Computed values

Within r2SCAN with HSE06 band edges, antisite gold on the barium sublattice (AuBa) in tetragonal BaSr4Au2O8 [I4/mmm] (optimal growth conditions for forming the defect) (remark: further charges may be stable) is found to have a formation energy in the +1 charge state with the Fermi level at the valence band maximum of 1.13 eV, a formation energy in the 0 charge state with the Fermi level at the valence band maximum of 2.49 eV and a formation energy in the -1 charge state with the Fermi level at the valence band maximum of 3.95 eV. A substitutional iodine impurity at the selenium site (ISe) in triclinic LiGeSe2 [P-1] (most favourable growth environment for this defect, position 2i, (x, y, z) = (0.26, 0.66, 0.07)) was studied in r2SCAN with HSE06 band edges, where its formation energy in the +1 charge state with the Fermi level at the valence band maximum equals -0.15 eV and its formation energy in the -1 charge state with the Fermi level at the valence band maximum equals 2.86 eV. Within r2SCAN+rVV10 with HSE06 band edges, a chlorine vacancy (VCl) in orthorhombic tungsten dichloride dioxide (WO2Cl2) [Pmc2_1] (equilibrated with the crystal's decomposition phases) (remark: further charges may be stable) is found to have a formation energy in the +1 charge state with the Fermi level at the valence band maximum of -1.35 eV and a formation energy in the 0 charge state with the Fermi level at the valence band maximum of 0.91 eV. Mg on In's site in hexagonal InGaO3 [P63/mmc] (in the growth that favours it most) was studied in r2SCAN with HSE06 band edges, where its formation energy in the +2 charge state with the Fermi level at the valence band maximum equals 1.52 eV, its formation energy in the 0 charge state with the Fermi level at the valence band maximum equals 2.27 eV and its formation energy in the -1 charge state with the Fermi level at the valence band maximum equals 3.22 eV.